DFT results

formula & symmetry & system & theory & result \\
\hline
trigonal SrBa$_2$S$_3$ & P$\bar{3}$m1, no. 164 & for T = 300 K & r²SCAN+rVV10 & lattice thermal conductivity along the a axis 4.9 W m⁻¹ K⁻¹; b-direction phonon thermal conductivity k$_{ph}$ 4.9 W m⁻¹ K⁻¹; c-axis lattice thermal conductivity 5.3 W m⁻¹ K⁻¹ \\
orthorhombic SnMn$_2$S$_4$ & Cmmm, no. 65 & for T = 300 K & r2SCAN meta-GGA & lattice thermal conductivity along the a axis 2.1 W m⁻¹ K⁻¹; b-direction phonon thermal conductivity k$_{ph}$ 2.2 W m⁻¹ K⁻¹; c-axis lattice thermal conductivity 3.8 W m⁻¹ K⁻¹ \\
rhombohedral TiMnBa$_2$O$_6$ & R$\bar{3}$m, no. 166 & for T = 300 K & r²SCAN+U & lattice thermal conductivity along the a axis 5.2 W m⁻¹ K⁻¹; b-direction phonon thermal conductivity k$_{ph}$ 5.2 W m⁻¹ K⁻¹; c-axis lattice thermal conductivity 5.9 W m⁻¹ K⁻¹ \\
rhombohedral VUBa$_3$S$_6$ & R$\bar{3}$c, no. 167 & for T = 300 K & r²SCAN+rVV10 & lattice thermal conductivity along the a axis 1.7 W m⁻¹ K⁻¹; b-direction phonon thermal conductivity k$_{ph}$ 1.7 W m⁻¹ K⁻¹; c-axis lattice thermal conductivity 2.4 W m⁻¹ K⁻¹ \\
tetragonal Cu$_2$Ca$_3$O$_4$Br$_2$ & I4/mmm, no. 139 & for T = 300 K & r²SCAN+rVV10 & κ$_{lat}$ 4.0 W m⁻¹ K⁻¹; lattice thermal conductivity without isotope scattering 4.1 W m⁻¹ K⁻¹; lattice thermal conductivity at a crystallite size of 100 nm 3.4 W m⁻¹ K⁻¹; lattice heat diffusivity 1.8 mm²/s; constant-volume volumetric heat capacity ρc_v 2.29 MJ/(m³ K); anharmonic phonon linewidth as a percentage of phonon frequency (weighted by heat capacity) 3.2 \\
monoclinic BiLaO$_4$ & P2$_1$/c, no. 14 & for T = 300 K & r2SCAN meta-GGA & lattice thermal conductivity along the a axis 2.8 W m⁻¹ K⁻¹; b-direction phonon thermal conductivity k$_{ph}$ 4.2 W m⁻¹ K⁻¹; c-axis lattice thermal conductivity 4.8 W m⁻¹ K⁻¹ \\
tetragonal SnBeAg$_2$Te$_4$ & I$\bar{4}$2m, no. 121 & for T = 300 K & r²SCAN+rVV10 & κ$_{lat}$ 2.0 W m⁻¹ K⁻¹; lattice thermal conductivity without isotope scattering 2.0 W m⁻¹ K⁻¹; lattice thermal conductivity at a crystallite size of 100 nm 1.2 W m⁻¹ K⁻¹; lattice heat diffusivity 1.5 mm²/s; constant-volume volumetric heat capacity ρc_v 1.32 MJ/(m³ K); anharmonic phonon linewidth as a percentage of phonon frequency (weighted by heat capacity) 2.8 \\
orthorhombic ZnCaO$_2$ & Pnma, no. 62 & for T = 300 K & r2SCAN meta-GGA & lattice thermal conductivity along the a axis 2.7 W m⁻¹ K⁻¹; b-direction phonon thermal conductivity k$_{ph}$ 5.1 W m⁻¹ K⁻¹; c-axis lattice thermal conductivity 2.9 W m⁻¹ K⁻¹ \\
orthorhombic Bi$_2$MgSrNa$_2$ & Pmc2$_1$, no. 26 & for T = 300 K & r²SCAN+rVV10 & κ$_{lat}$ 0.85 W m⁻¹ K⁻¹; lattice thermal conductivity without isotope scattering 0.86 W m⁻¹ K⁻¹; lattice thermal conductivity at a crystallite size of 100 nm 0.64 W m⁻¹ K⁻¹; lattice heat diffusivity 0.65 mm²/s; constant-volume volumetric heat capacity ρc_v 1.31 MJ/(m³ K); anharmonic phonon linewidth as a percentage of phonon frequency (weighted by heat capacity) 3.2 \\
SrGa2S4 & Fddd & at 600 K & r2SCAN meta-GGA & lattice thermal conductivity along the a axis 2.1 W m⁻¹ K⁻¹; b-direction phonon thermal conductivity k$_{ph}$ 1.7 W m⁻¹ K⁻¹; c-axis lattice thermal conductivity 1.1 W m⁻¹ K⁻¹ \\
Mn3Cr2Si3O12 & Ia-3d & at 600 K & r²SCAN+U & κ$_{lat}$ 2.3 W m⁻¹ K⁻¹; lattice thermal conductivity without isotope scattering 2.4 W m⁻¹ K⁻¹; lattice thermal conductivity at a crystallite size of 100 nm 2.2 W m⁻¹ K⁻¹; lattice heat diffusivity 0.64 mm²/s; constant-volume volumetric heat capacity ρc_v 3.61 MJ/(m³ K); anharmonic phonon linewidth as a percentage of phonon frequency (weighted by heat capacity) 5.3 \\
rhombohedral GdRbSe$_2$ & R$\bar{3}$m, no. 166 & for T = 600 K & r²SCAN+rVV10 & κ$_{lat}$ 1.6 W m⁻¹ K⁻¹; lattice thermal conductivity without isotope scattering 1.6 W m⁻¹ K⁻¹; lattice thermal conductivity at a crystallite size of 100 nm 1.4 W m⁻¹ K⁻¹; lattice heat diffusivity 1.2 mm²/s; constant-volume volumetric heat capacity ρc_v 1.34 MJ/(m³ K); anharmonic phonon linewidth as a percentage of phonon frequency (weighted by heat capacity) 2.8 \\
triclinic Co$_2$GeO$_3$ & P$\bar{1}$, no. 2 & for T = 300 K & r²SCAN+U & κ$_{lat}$ 4.5 W m⁻¹ K⁻¹; lattice thermal conductivity without isotope scattering 4.6 W m⁻¹ K⁻¹; lattice thermal conductivity at a crystallite size of 100 nm 3.1 W m⁻¹ K⁻¹; lattice heat diffusivity 1.7 mm²/s; constant-volume volumetric heat capacity ρc_v 2.71 MJ/(m³ K); anharmonic phonon linewidth as a percentage of phonon frequency (weighted by heat capacity) 2.9 \\
monoclinic TiAl$_4$O$_8$ & C2/m, no. 12 & for T = 600 K & r2SCAN meta-GGA & lattice thermal conductivity along the a axis 5.3 W m⁻¹ K⁻¹; b-direction phonon thermal conductivity k$_{ph}$ 14 W m⁻¹ K⁻¹; c-axis lattice thermal conductivity 6.6 W m⁻¹ K⁻¹ \\
layered antiperovskite Li$_7$O$_2$Br$_3$ & - & for T = 300 K & r2SCAN meta-GGA & κ$_{lat}$ 2.3 W m⁻¹ K⁻¹; lattice thermal conductivity without isotope scattering 2.3 W m⁻¹ K⁻¹; lattice thermal conductivity at a crystallite size of 100 nm 2.0 W m⁻¹ K⁻¹; lattice heat diffusivity 0.92 mm²/s; constant-volume volumetric heat capacity ρc_v 2.51 MJ/(m³ K); anharmonic phonon linewidth as a percentage of phonon frequency (weighted by heat capacity) 6.7 \\
monoclinic TaLi$_5$O$_5$ & C2/c, no. 15 & for T = 300 K & r2SCAN meta-GGA & lattice thermal conductivity along the a axis 3.5 W m⁻¹ K⁻¹; b-direction phonon thermal conductivity k$_{ph}$ 3.5 W m⁻¹ K⁻¹; c-axis lattice thermal conductivity 3.3 W m⁻¹ K⁻¹ \\
monoclinic CuCaSrO$_3$ & C2/m, no. 12 & for T = 600 K & r2SCAN meta-GGA & lattice thermal conductivity along the a axis 3.5 W m⁻¹ K⁻¹; b-direction phonon thermal conductivity k$_{ph}$ 4.0 W m⁻¹ K⁻¹; c-axis lattice thermal conductivity 2.6 W m⁻¹ K⁻¹ \\
triclinic Al$_4$Ba$_3$O$_9$ & P$\bar{1}$, no. 2 & for T = 300 K & r2SCAN meta-GGA & κ$_{lat}$ 2.6 W m⁻¹ K⁻¹; lattice thermal conductivity without isotope scattering 2.6 W m⁻¹ K⁻¹; lattice thermal conductivity at a crystallite size of 100 nm 1.8 W m⁻¹ K⁻¹; lattice heat diffusivity 1.4 mm²/s; constant-volume volumetric heat capacity ρc_v 1.91 MJ/(m³ K); anharmonic phonon linewidth as a percentage of phonon frequency (weighted by heat capacity) 2.0 \\
K$_4$ZnAs$_2$ & #166 & at T = 300 K & r²SCAN+rVV10 & lattice thermal conductivity along the a axis 1.4 W m⁻¹ K⁻¹; b-direction phonon thermal conductivity k$_{ph}$ 1.4 W m⁻¹ K⁻¹; c-axis lattice thermal conductivity 1.1 W m⁻¹ K⁻¹ \\
orthorhombic VBaN$_2$ & Cmce, no. 64 & for T = 300 K & r2SCAN meta-GGA & lattice thermal conductivity along the a axis 4.0 W m⁻¹ K⁻¹; b-direction phonon thermal conductivity k$_{ph}$ 1.9 W m⁻¹ K⁻¹; c-axis lattice thermal conductivity 4.5 W m⁻¹ K⁻¹ \\
chalcopyrite SnMgP$_2$ & - & for T = 300 K & r2SCAN meta-GGA & κ$_{lat}$ 19 W m⁻¹ K⁻¹; lattice thermal conductivity without isotope scattering 21 W m⁻¹ K⁻¹; lattice thermal conductivity at a crystallite size of 100 nm 6.8 W m⁻¹ K⁻¹; lattice heat diffusivity 13 mm²/s; constant-volume volumetric heat capacity ρc_v 1.47 MJ/(m³ K); anharmonic phonon linewidth as a percentage of phonon frequency (weighted by heat capacity) 0.72 \\
monoclinic VBaS$_3$ & Cc, no. 9 & for T = 600 K & r2SCAN meta-GGA & lattice thermal conductivity along the a axis 0.48 W m⁻¹ K⁻¹; b-direction phonon thermal conductivity k$_{ph}$ 0.50 W m⁻¹ K⁻¹; c-axis lattice thermal conductivity 1.0 W m⁻¹ K⁻¹ \\
cubic ordered Mg$_{0.25}$Zn$_{0.75}$S & P$\bar{4}$3m, no. 215 & for T = 300 K & r2SCAN meta-GGA & κ$_{lat}$ 19 W m⁻¹ K⁻¹; lattice thermal conductivity without isotope scattering 20 W m⁻¹ K⁻¹; lattice thermal conductivity at a crystallite size of 100 nm 6.5 W m⁻¹ K⁻¹; lattice heat diffusivity 10 mm²/s; constant-volume volumetric heat capacity ρc_v 1.82 MJ/(m³ K); anharmonic phonon linewidth as a percentage of phonon frequency (weighted by heat capacity) 1.3 \\
rhombohedral BaMg$_2$As$_2$O$_8$ & R$\bar{3}$, no. 148 & for T = 300 K & r2SCAN meta-GGA & lattice thermal conductivity along the a axis 4.2 W m⁻¹ K⁻¹; b-direction phonon thermal conductivity k$_{ph}$ 4.2 W m⁻¹ K⁻¹; c-axis lattice thermal conductivity 1.6 W m⁻¹ K⁻¹ \\